Calculated properties

RbKAuAs (rubidium potassium gold arsenide) (Ama2, orthorhombic), Zn incorporated on the Au sublattice, substituted fraction x = 1/8
functional: N12
remark: doubtful
total magnetic moment per cell: 0.052 μ_B
highest spin moment of any atom: 0.002 μ_B

low cristobalite (SiO2), Zn incorporated on the Si sublattice, substituted fraction x = 1/8
functional: r²SCAN-L
total magnetic moment per cell: 2 μ_B
highest spin moment of any atom: 0.429 μ_B

ordered Cd0.2Hg0.4Zn0.4Te (P1, triclinic), Sn incorporated on the Zn sublattice (site 2 of 2), substituted fraction x = 1/6
functional: DFT-r2SCAN
total magnetic moment per cell: 0.000 μ_B
highest spin moment of any atom: 0.000 μ_B

In2AsBi (I-42d, tetragonal), Cd incorporated on the In sublattice, substituted fraction x = 1/16
functional: mBEEF
remark: doubtful
total magnetic moment per cell: 0.459 μ_B
highest spin moment of any atom: 0.043 μ_B

InGa5As4Sb2 (P3m1, trigonal), neutral As-on-Ga antisite defect (site 2 of 5), 36-atom simulation cell
functional: r²SCAN0
remark: doubtful
total magnetic moment per cell: 0.500 μ_B
highest spin moment of any atom: 0.054 μ_B

delafossite AgAlO2 (R-3m), Co substituting for Ag, 1 in 7
functional: DFT-PBEsol
total magnetic moment per cell: 1.999 μ_B
highest spin moment of any atom: 1.934 μ_B

Ba5Nb4O15 (P-3m1), Al substituting for Nb (3-fold site), 1 in 4
functional: DFT-r2SCAN
total magnetic moment per cell: 2 μ_B
highest spin moment of any atom: 0.596 μ_B

HfGeO4 (I41/a, tetragonal), Ir incorporated on the Hf sublattice, substituted fraction x = 1/10
functional: DFT-r2SCAN
total magnetic moment per cell: 1 μ_B
highest spin moment of any atom: 0.565 μ_B

Tl4SiS4 (Cc), Cd substituting for Tl (site 1 of 4), 6.25% Cd
functional: DFT-PBEsol
remark: doubtful
total magnetic moment per cell: 0.333 μ_B
highest spin moment of any atom: 0.047 μ_B

SiC, P incorporated on the Si sublattice in a sheet, doped with 2.78% phosphorus
functional: TASK
total magnetic moment per cell: 1 μ_B
highest spin moment of any atom: 0.256 μ_B

FeZnO3 (iron zinc oxide) (R-3, rhombohedral), In incorporated on the Zn sublattice, substituted fraction x = 1/8
functional: DFT-r2SCAN
total magnetic moment per cell: 33 μ_B

InSiTe3, Ga incorporated on the Si sublattice in a sheet, substituted fraction x = 1/6
functional: DFT-PBEsol
remark: doubtful
total magnetic moment per cell: 0.437 μ_B
highest spin moment of any atom: 0.025 μ_B